Simulation summary

Compound	Symmetry	Case	Method	Mean outward shift of the defect site's first shell of neighbours [Å]	Largest shift of a host atom [Å]
Mo4S3Se2Te3	Pm	neutral Mo vacancy (next to 4 S and 2 Te), 24-atom cell	r2SCAN+rVV10	0.042	0.636
Mo₄Ta₃Ti	P4/mmm	neutral Mo-on-Ti antisite defect, 32-atom simulation cell	r²SCAN	-0.027	0.028
Rh₂BaB₂	I4/mmm	neutral missing Ba atom, 25-atom simulation cell	r²SCAN	-0.018	0.289
fluorite AmO₂	-	neutral missing O atom, 24-atom simulation cell	PBEsol	0.068	0.158